Calculated properties

We ran RPBE ΔSCF on r²SCAN+rVV10 geometries on a surface Co atom (bonded to 9 Co, and to C and O of the adsorbate; level with the adsorbate-free surface's top heavy atom; one of 3 alike) beside the adsorbed product of the step CCTBA → CO* + C11H10Co2O5* (CCTBA dissociates at its Co-C bond) on bare Co(0001) (coverage 1.19 per nm²) (remark: its lab check passed, but had no case like this; its calibration, in a metal, may not carry over; the product may have lower forms; about the mean of a spin-split line) and found that its BE(Co 2p3/2) relative to the Fermi edge with single-line experimental calibration is 778.16 eV.